When Cu₃Rh₂ [I4/mmm] (under 16 GPa pressure) is calculated with PBEsol+DMFT, the calculated band-gap energy is 0.00 eV.
We ran r²SCAN-L on Ni₂NbMg [P4/mmm] and found that its calculated band-gap energy is 0.00 eV.
When BaB₂SiS₆ [P1] is calculated with HSE, the calculated band-gap energy is 3.76 eV.
We ran DFT-LDA on Cs2RuBrCl5 [I4mm] and found that its calculated band-gap energy is 0.00 eV.